Calculated properties

When Pb3CdS4 (Pmmm) is calculated with AM05, the enthalpy of formation is -0.47 eV per atom.
When Mg2La2Sb2N (I4/mmm) is calculated with r2SCAN+D3(BJ), the enthalpy of formation is -1.20 eV per atom.
We ran PBEsol on Ca2AsI (R3m) and found that its enthalpy of formation is -1.45 eV per atom.
When Sc3RhIn2 (P4/mmm) is calculated with MACE-MPA-0 (machine-learned potential), the enthalpy of formation is -0.63 eV per atom.
When SrCaO4 (C2) is calculated with WC, the enthalpy of formation is -2.16 eV per atom.
We ran MACE-MPA-0 (machine-learned potential) on MgHg4Se5 (I-4) and found that its enthalpy of formation is -0.41 eV per atom.
When GaAsO4 (F-43m) is calculated with PBEsol, the enthalpy of formation is -1.40 eV per atom. Experimentally, GaAsO4 (P3121) has a formation enthalpy of -240.6 kcal/mol (298 K).
We ran PET-OMat-S (machine-learned potential) on Hf3Pb (Pm-3m) and found that its enthalpy of formation is 0.00 eV per atom.
We ran HSE06 on Zn3Te2Se (Immm) and found that its enthalpy of formation is -0.35 eV per atom.
We ran r2SCAN+rVV10 on Rb2CrF4 (I4/mmm) and found that its enthalpy of formation is -2.91 eV per atom.
When HgHfF6 (R-3) is calculated with PET-MAD-S 1.6 (machine-learned potential) (remark: doubtful: it relaxed to a cell whose proportions differ from the given one's by over 8%), the enthalpy of formation is -3.13 eV per atom.
We ran RPA@PBEsol on RhPt (Pm-3m) (remark: doubtful: it includes the strain energy of another functional's geometry) and found that its enthalpy of formation is 0.17 eV per atom.
When KNaHfF6 (P312) is calculated with WC, the enthalpy of formation is -3.42 eV per atom.
We ran GAM on K3Au3P2 (R-3m) (remark: doubtful: it includes the strain energy of another functional's geometry) and found that its enthalpy of formation is -0.38 eV per atom.
When CoNiSn4 (P4/mmm) is calculated with AM05, the enthalpy of formation is -0.20 eV per atom.
We ran MACE-MPA-0 (machine-learned potential) on La2Rh3Ge (R-3m) and found that its enthalpy of formation is -0.86 eV per atom.
We ran r2SCAN on CuPtSn8 (C222) and found that its enthalpy of formation is -0.04 eV per atom.
When CaSiGeO5 (C2/c) is calculated with TM (remark: doubtful: it includes the strain energy of another functional's geometry), the enthalpy of formation is -2.64 eV per atom.
When PbYAgS2Se (Cmcm) is calculated with AM05 (remark: doubtful: it includes the strain energy of another functional's geometry), the enthalpy of formation is -1.02 eV per atom.
We ran r2SCAN on Ti3Nb3Si4 (Amm2) and found that its enthalpy of formation is -0.80 eV per atom.
When ZnAl2Se2S2 (P2) is calculated with r2SCAN+D3(BJ) (remark: doubtful: it includes the strain energy of another functional's geometry), the enthalpy of formation is -1.10 eV per atom.
We ran r2SCAN on Sr4TeSe3 (R-3m) and found that its enthalpy of formation is -2.28 eV per atom.
We ran HSE06 on SrReF6 (R-3) and found that its enthalpy of formation is -3.00 eV per atom.
When CrIr5 (Cmmm) is calculated with PBEsol, the enthalpy of formation is -0.14 eV per atom.